Calculated properties

1. In2SnO5 in Cmcm: a calculation of effective masses (r2SCAN on HSE06's structure, without spin-orbit coupling) density-of-states mass of the electrons 0.23 mₑ, density-of-states mass of the holes 4.74 mₑ, mean hole mass 1.96 mₑ, electrons' least distance to the next band, among the states near their edge 2.36 eV, electron mass in the lightest direction 0.22 mₑ, electron mass in the heaviest direction 0.25 mₑ
2. Ca8Ta11PO38 in P2, (1 0 0) surface plane: DFT (r2SCAN) surface energy 0.9 J/m2
3. Pt5AlSb in P4/mmm, neutral Pt vacancy (V_Pt): r2SCAN with the RPA's correction energy of a vacancy of Pt with the RPA's correction 1.16 eV
4. wurtzite zinc monoxide in P6_3mc, Zn-site Ag (Ag_Zn): r2SCAN, against HSE06's band edges defect's acceptor level, above the valence-band top 1.44 eV, defect's deepest level, from the nearer band edge 1.09 eV
5. Ge7TaTe16 in I-4: r2SCAN+rVV10 magnetic moment 0.0 μB/atom
6. ordered ZnSn0.5Ge0.5P2 in I-4: derived from HSE06, and from the study of doping limits (r2SCAN, against HSE06's band edges) span between the two doping limits 1.55 eV
7. LaHfPt in I4/mmm: DFT (r2SCAN) volume 25 Å³/atom
8. KV3O7 in C2/m: DFT (r2SCAN) (remark: the magnetic order is undecided) largest atomic moment 0.65 μB, magnetisation 0.16 T, lead of parallel spins over the best other order 0.0 meV per magnetic atom